Computed values

## near-interface O vacancy complexed with 2 F atoms at a-Al₂O₃/β-Ga₂O₃(2̄01), 0.7 Å deep in a-Al₂O₃, measured from interface 2
DFT-r2SCAN results
remark: one site in one model; a lower structure may be missing; includes a wider rearrangement of the stack; not checked against measurements
passivation reaction energy (negative if exothermic) exchanging atoms with F2 molecules (Fermi level at mid-gap of β-Ga2O3): -7.32 eV
passivation reaction energy (negative if exothermic) from 2 HF, releasing H2 (Fermi level at mid-gap of β-Ga2O3): -1.69 eV

## HO₂⁻-mediated Si–H bond oxidation of the Si model cluster SiH(SiH₃)₂–H in water, etchant conc. 1 M, multistep oxidation, 0 extra explicit H2O
DLPNO-CCSD(T)/CBS//B3LYP-D4 plus ωB97M-V/SMD solvation results
remark: this method missed its lab check; in ωB97M-V/SMD it lies below a neighboring minimum, so is no barrier from that side; with so few waters the separated reactants lie too high, so the etchant seems too reactive
Gibbs energy of the first transition state relative to the separated reactants (Si-O forms, 25 °C): 25.8 kJ/mol

## cubic GaSb (F4̄3m), under equibiaxial tensile strain in the (111) plane, relaxed along the normal
DFT-r2SCAN results
distance between the Ga-Sb neighbours that the load stretches most (at 0% biaxial strain): 2.657 Å
distance between the Ga-Sb neighbours that the load stretches most (at 0.8% biaxial strain): 2.671 Å
distance between the Ga-Sb neighbours that the load stretches most (at 2% biaxial strain): 2.693 Å
distance between the Ga-Sb neighbours that the load stretches most (at 4% biaxial strain): 2.731 Å
distance between the Ga-Sb neighbours that the load stretches most (at 6% biaxial strain): 2.770 Å
distance between the Ga-Sb neighbours that the load stretches most (at 8% biaxial strain): 2.810 Å

## gas-phase dissociative ionization e⁻ + Ge(OH)(Me-amd) → Ge(Me-amd)⁺ + OH + 2 e⁻, Me-amd: N,N'-dimethylacetamidinato
CCSD(T)//ωB97X-D3(BJ) results
remark: not checked against measurements
thermochemical threshold energy at 0 K: 9.89 eV

## Co(iPr-dad)2 adsorbed on Co/Si-terminated CoSi2(110), iPr-dad: 1,4-diisopropyl-1,4-diazabutadiene
r²SCAN+rVV10//rev-vdW-DF2 results
remark: the same calculation in rev-vdW-DF2 missed its lab check
adsorption energy (negative if bound): -1.74 eV
formation energy (against Co(s), CH4(g), NH3(g) and H2(g)): 16.11 eV

## amorphous oxide with a metal composition of In:Ga:Zn = 1:4:1, O atom (bonded to 3 Ga; 3.99 Å from the defect) at an O vacancy (charge +2; the missing O was bonded to 1 In, 1 Ga and 1 Zn; nearest metals Zn at 2.2 Å, In at 2.4 Å, Ga at 2.7 Å, Ga at 3.2 Å and Ga at 3.8 Å)
DFT-r2SCAN results
remark: such values missed their lab check; a learned potential made the glass
quadrupole coupling C_Q of ¹⁷O: 4.78 MHz
field-gradient asymmetry η: 0.45

## amorphous oxide with a metal composition of In:Ga:Zn = 4:1:1, O atom (bonded to 3 In and 1 Zn; 3.38 Å from the defect) at interstitial H (charge -1; as H on metal; nearest metals Ga at 1.6 Å, In at 2.0 Å, In at 3.1 Å, In at 3.3 Å and In at 3.4 Å)
DFT-r2SCAN results
remark: not checked against measurements; a learned potential made the glass; usually not the lowest form at this charge; includes a lasting rearrangement of the glass; without the cell's charged background, about 0.2 eV higher per unit of positive charge; with the core hole its sign may differ
initial-state O 1s binding-energy shift (relative to its element's mean in the defect-free film): 0.42 eV
initial-state O 1s binding-energy shift (relative to the same atom without the defect): 0.04 eV

## SiBrI* → SiI* + Br* elementary reaction on Si-terminated ZrSi₂ ((021) facet, axes c < a < b)
r²SCAN+rVV10//rev-vdW-DF2 results
remark: the same calculation in rev-vdW-DF2 missed its lab check
activation barrier from the adsorbed reactant: 0.27 eV

## AlN(101̄0) surface with each top-layer Al capped by one NH₂ and each top-layer N by one H, band of the rock of NH2 bonded to Al and Mo (one mode per cell) at the reacting site after the step N-H* + MoO2Cl2 → N-MoO2Cl* + HCl, 0.9 nm² surface cell
r²SCAN+rVV10 results
remark: not checked against measurements; the product may have lower forms; less sure, as it couples to atoms that were held
infrared intensity (per cell, field normal to the surface): 0.2 km/mol

## hydroxylated anatase TiO₂(001) with 4.7 terminal OH/nm², reaction O-H* + O-Ti(OH)3* → (O)2Ti(OH)2* + H2O (condensation; following O-H* + TiCl4 → O-TiCl3* + HCl and then O-TiCl3* + H2O → O-TiCl2(OH)* + HCl and then O-TiCl2(OH)* + H2O → O-TiCl(OH)2* + HCl and then O-TiCl(OH)2* + H2O → O-Ti(OH)3* + HCl; the grafted Ti is bonded to two O of the surface), 1.28 nm² supercell
rev-vdW-DF2//r²SCAN+rVV10 results
remark: not checked against measurements; the path ends above the lowest product, and the step's own rise may be far lower
overall barrier (largest rise from any state to a later one, desorption included): 1.72 eV

## elementary step SiH₃CH₃* → SiH₂CH₃* + H* on the Co/Si-terminated CoSi(100) surface precovered by 2.6 acac nm⁻², 1.56 nm² cell, acac: acetylacetonate
harmonic transition-state theory on optB88-vdW//rev-vdW-DF2 results
remark: the same calculation in rev-vdW-DF2 missed its lab check on clean surfaces' barriers; any barrier to entering the layer is left out
log10 of the reaction probability per collision from the gas (300 °C, if the layer doesn't block it): -3.3

## aqueous reaction SiF₃-NHSiH₃ + OH⁻ (Si–N scission, SiN_x cluster model), explicit solvation by 2 further H2O, 1 mol dm⁻³ etchant, by an associative mechanism
DLPNO-CCSD(T)/CBS//B3LYP-D4 plus ωB97M-V/SMD solvation results
remark: this method missed its lab check; in ωB97M-V/SMD it lies below a neighboring minimum, so is no barrier from that side
Gibbs energy of the third transition state relative to the separated reactants (Si-N breaks and H transfer, 25 °C): -22.2 kJ/mol